CsH2O4Sb [P2_1] by PBE+D3 -> calculated lowest direct bandgap 2.897 eV
In8SSeTe6 [Cmm2], +2% uniaxial strain along [001] by PBE0 -> calculated lowest direct bandgap 1.188 eV